PBE predicts that phenacite-type germanium nitride has a theoretical smallest direct gap of 1.947 eV.
PBEsol gives SnSiO4 (P321) a theoretical smallest direct gap of 2.231 eV.
LDA predicts that rhombohedral ScZnInO4 (R3m) (+2% biaxial strain in the (0001) plane, other dimensions held) has a theoretical smallest direct gap of 1.424 eV.
HSE06 predicts that a two-dimensional structure of Mo3WS4Se4 has a theoretical smallest direct gap of 2.219 eV.
r²SCAN predicts that monoclinic Sc2InAl3Mg3O12 (Cm) has a theoretical smallest direct gap of 4.447 eV.
PBE0 gives monoclinic TiSe2O6 (P2_1/c) (+1.6% biaxial strain in the (001) plane) a theoretical smallest direct gap of 4.743 eV.
HSE06@PBE predicts that orthorhombic barium metaplumbate (-0.5% uniaxial strain along [100]) has a theoretical smallest direct gap of 0.504 eV.
LDA gives CuPt-ordered Ga2PAs a theoretical smallest direct gap of 0.822 eV. Measurements on GaP0.5As0.5 (alloy, F-43m) find a smallest direct gap of 2.04 eV (polycrystal, 1e+17 carriers per cm³, 300 K, electroreflectance).